Simulation summary

With r2SCAN, we obtain for nickel platinum boride (Ni6PtB3) [P21/m, monoclinic] a states at the Fermi level of 0.49 per eV per atom.

With r2SCAN, we obtain for the Sr-Ag-Zn compound Sr3Ag4Zn4 [Immm, orthorhombic] a states at the Fermi level of 0.52 per eV per atom.

Calculations on Sc3Se2Te [Immm, orthorhombic] with r2SCAN yield a states at the Fermi level of 0.64 per eV per atom.

Calculations on the Ti-Ni-Zn compound Ti2Ni4Zn3 [C2/m, monoclinic] with r2SCAN yield a states at the Fermi level of 0.42 per eV per atom.

With r2SCAN, we obtain for the Dy-Ir-Ga compound Dy3Ir3Ga8 [Immm, orthorhombic] a states at the Fermi level of 0.43 per eV per atom.

With r2SCAN, we obtain for the Sc-Ir-Pt compound Sc3Ir2Pt [P4/mmm, tetragonal] a states at the Fermi level of 0.36 per eV per atom.

Calculations on Mn2Pd3Zn [P2/m] with r2SCAN yield a states at the Fermi level of 0.14 per eV per atom.

Calculations on barium copper arsenide (BaCu4As2) [Cmmm, orthorhombic] with r2SCAN yield a states at the Fermi level of 0.40 per eV per atom.

With r2SCAN, we obtain for the Li-Cd-Pb compound Li2CdPb [F-43m, cubic] a states at the Fermi level of 0.11 per eV per atom.

With r2SCAN+rVV10, we obtain for cesium calcium ytterbium arsenide (Cs2CaYbAs2) [P-4m2, tetragonal] a states at the Fermi level of 0.22 per eV per atom.

With r2SCAN+rVV10, we obtain for Ca3La3YS8 [R-3m] a states at the Fermi level of 0.29 per eV per atom.

Calculations on the La-Pt-Ag compound La3Pt8Ag [R3m, rhombohedral] with r2SCAN yield a states at the Fermi level of 0.57 per eV per atom.